hexagonal NbSi2 (P6222), Be diffusing interstitially by PBEsol on r2SCAN geometries (remark: not checked against measurements) -> diffusion barrier along [100] 1.70 eV, barrier to long-range 3D migration 2.07 eV, dissolution energy of Be at the rate-limiting saddle point (reference: bulk beryllium) 3.05 eV